According to PET-MAD, melilite-type Ca2MgO7Si2 (temperature: 1600) has a CTE anisotropy Δα (max − min over a, b and c) between 300 K and 1600 K, from MD using a universal MLIP of 1.7 ×10⁻⁶ K⁻¹.